First-principles data

formula	space group	system	theory	remark	result
tetragonal Hf₃Rh₂Co	#123	rhodium-site iridium, doped with 12.5% iridium	r²SCAN	doubtful	net spin magnetic moment per cell 5.692 μ_B
rhombohedral RbHS	#160	neutral rubidium vacancy, 36 atoms per supercell	PBEsol	doubtful	net spin magnetic moment per cell 0.288 μ_B; largest local spin magnetic moment μ_spin 0.009 μ_B
tetragonal AcOBr	#129	neutral bromine vacancy, 24 atoms per supercell	PBEsol	-	net spin magnetic moment per cell 1 μ_B; largest local spin magnetic moment μ_spin 0.014 μ_B
tetragonal YbMn₂Ge₂	#139	neutral germanium vacancy, 25 atoms per supercell	PBEsol	-	net spin magnetic moment per cell 22.11 μ_B; largest local spin magnetic moment μ_spin 2.441 μ_B